Computed values

crystal	symmetry	method	result
Mg2FeRuGe2	Ibam, #72	r²SCAN	number of 4p electrons per germanium atom in filled states 3.6; occupied Ge 4p band center relative to the Fermi level -3.37 eV
Zr3Ni4As4	Pm, #6	r²SCAN	number of 4d electrons per zirconium atom in filled states 3.2; occupied Zr 4d band center relative to the Fermi level -3.03 eV; number of 3d electrons per nickel atom in filled states 8.9; occupied Ni 3d band center relative to the Fermi level -2.25 eV; number of 4s electrons per arsenic atom in filled states 1.5; occupied As 4s band center relative to the Fermi level -12.18 eV
Ca5Zn4	P21/c, #14	r²SCAN	number of 3d electrons per zinc atom in filled states 10; occupied Zn 3d band center relative to the Fermi level -7.32 eV
Sr2Pt2Si	C2/c, #15	r²SCAN	number of 5d electrons per platinum atom in filled states 9.2; occupied Pt 5d band center relative to the Fermi level -3.62 eV; number of 3p electrons per silicon atom in filled states 3.3; occupied Si 3p band center relative to the Fermi level -3.37 eV